formula  symmetry  case  theory  γ$_{surf}$ [J m⁻²]
Magnéli phase tetravanadium heptoxide  -  (112) slab  DFT-r2SCAN  0.99
Mo$_4$Nb$_2$W$_3$  P$\bar{3}$m1  (01$\bar{1}$2) slab  DFT-r2SCAN  3.59